Computed values

Lu$_5$OSe$_4$ (I4/mmm) | r2SCAN+D3(BJ) | mean atomic volume: 20.3 Å3/atom
AlGaN$_2$ (P3m1) | AM05 | directional harmonic mean hole mass ⟨1/m$_h$*⟩⁻¹: 0.707 m_e
BeMgSe$_6$Zn$_4$ (P3m1) | SCAN+rVV10 | directional harmonic mean hole mass ⟨1/m$_h$*⟩⁻¹: 0.382 m_e
AgCo$_2$ (I4/mmm) | vdW-DF-cx | lowest q = 0 optical phonon frequency ν$_{opt}$ (minus sign if imaginary): 127.8 cm-1
GdIn$_2$Ni (Cmcm) | SCAN+rVV10 | magnetic moment: 1.86 μB per atom
ClH$_3$K$_2$Pd (Amm2) | DFT (PBEsol) | extinction coefficient κ (λ = 193 nm): 0.625 | long-wavelength index of refraction (isotropic average): 1.845
Li$_2$MgS$_4$Sn (Pc) | r2SCAN+rVV10 | directional harmonic mean hole mass ⟨1/m$_h$*⟩⁻¹: 0.815 m_e
hafnium molybdate (P$\bar{3}$m1) | PET-OMAD-S+D3(BJ) (machine-learned potential) (remark: doubtful: the cell is unstable against strain in DFT) | single-crystal elastic constant C11: -4.69 GPa | single-crystal elastic constant C12: 183.7 GPa | single-crystal elastic constant C13: 25.87 GPa | single-crystal elastic constant C33: 26.11 GPa | single-crystal elastic constant C44: -162.6 GPa
GeRb$_2$Se$_4$Zn (P4$_2$/mcm) | BEEF-vdW | ΔH$_f$: -0.71 eV per atom
As4SO7 (P-1), at 3 GPa | sX-LDA | calculated energy gap: 3.38 eV
BaCLa (P4/nmm) | DFT (r2SCAN) | theoretical density: 5.045 g/cm^3 | nearest-neighbor distance averaged over all atoms: 2.803 Å | cell length a: 4.785 Å | c lattice constant: 8.289 Å | C-site bond length averaged over the 4 nearest neighbours: 2.558 Å
N$_8$Ti$_3$Y$_5$ (R$\bar{3}$m), -0.8% axial strain in the [1$\bar{1}$00] direction | DFT (PBEsol) | mean atomic volume: 12.1 Å3/atom
CoNiRu$_4$Ta$_2$ (P4/mmm), -3% axial strain in the [001] direction | DFT (r2SCAN) | mean atomic volume: 13.6 Å3/atom
FeIr$_4$ (C2/m), at 8 GPa | DFT (LDA) | calculated energy gap: 0.00 eV
Hf$_3$Se$_3$Te$_5$Zr (P3m1) | r2SCAN+D3(BJ) | density of electronic states g(E) within roughly 0.4 eV on either side of the Fermi level: 0.191 states/eV per atom
Al$_5$Ni$_4$Ta (P4/mmm), +1.5% (001) biaxial strain | hybrid DFT (HSE06) | calculated energy gap: 0.00 eV
AuCuI$_6$K$_2$ (I4/mmm) | DFT (PBEsol) | ΔH$_f$: -0.81 eV per atom
thorium nitride iodide, freestanding sheet | DFT (r2SCAN) | E$_{vac}$ − E$_{CBM}$: 3.05 eV
CoTi2S4 (C2/m) | PBEsol+DMFT | maximum long-time d-shell magnetic moment in the paramagnetic phase: 0.906 μB | max. instantaneous d moment: 1.584 μB | quasiparticle mass enhancement 1/Z: 2.333
V2Sn3Se10 (P-3m1), at 8 GPa | rVV10 | mean atomic volume: 21.5 Å3/atom
SnGe2SSe5 (Cm), +0.8% biaxial strain in the (001) plane | PET-OMat-S+D3(BJ) (machine-learned potential) | mean atomic volume: 23.2 Å3/atom
CsMn4O5F (P-4m2) | PBE+U | magnetic moment: 0.00 μB per atom
CrO$_6$Sr$_2$Ta (Fm$\bar{3}$m), antiferromagnetic order between adjacent (111) planes | r2SCAN0 | largest local spin magnetic moment μ$_{spin}$: 2.840 μB
CdLiPS$_4$ (I$\bar{4}$) | hybrid DFT (HSE06) | m$_e$*: 1.69 m_e
Cu$_2$Fe$_5$Ni (R$\bar{3}$m) | MACE-MPA-0 (machine-learned potential) | single-crystal elastic constant C11: 262.2 GPa | single-crystal elastic constant C12: 118.4 GPa | single-crystal elastic constant C13: 75.14 GPa | single-crystal elastic constant C33: 307.2 GPa | single-crystal elastic constant C44: 34.46 GPa
CaLaMg$_2$ (Fm$\bar{3}$m) | DFT (PBEsol) | calculated energy gap: 0.00 eV
CsGeLi$_2$O$_4$Rb (P$\bar{1}$) | DFT (PBEsol) | m$_e$*: 0.41 m_e
AsS$_2$ (P2$_1$) | r2SCAN+D3(BJ) | bulk elastic modulus: 17 GPa
Pt2SSe3, sheet, on the lattice of Ge2SSe3 | HSE03 | calculated energy gap: 1.71 eV
Al$_8$AsN$_4$P$_3$ (Cm), +2.25% [010] uniaxial strain, lateral dimensions fixed | TPSSh | calculated direct gap E$_g$,dir: 0.706 eV
CeFN (R$\bar{3}$m), using the ThNF cell parameters | hybrid DFT (HSE06) | calculated direct gap E$_g$,dir: 2.279 eV | directional harmonic mean hole mass ⟨1/m$_h$*⟩⁻¹: 1.284 m_e | shear modulus (VRH average): 23.07 GPa | VRH-averaged elastic modulus E: 51.39 GPa | single-crystal elastic constant C11: 119.4 GPa | single-crystal elastic constant C12: 24.98 GPa
Y2SnTe4 (P1), P1 order | DFT (r2SCAN) | mean atomic volume: 35.5 Å3/atom